First-principles data

When rhombohedral P4Rh4SSe3 (R3) is calculated with BEEF-vdW, the formation enthalpy is -0.60 eV per atom.
We ran r2SCAN0 on a neutral Sn monovacancy in monoclinic PtS6SnZr (Cm) (36-atom host supercell) and found that its calculated maximum bandgap in the neighbourhood of the Fermi energy is 1.916 eV and its calculated energy gap between occupied and unoccupied states is 1.916 eV.